First-principles data

formula; space group; functional; remark; enthalpy of mixing ΔH_mix from the I4̄ end members CuHg₂BS₄ and CuZn₂BS₄ [meV/atom]
CuZnHgBS₄; I4̄, tetragonal; HSE06; doubtful: the cell and its end members may not have kept one structure; -13.32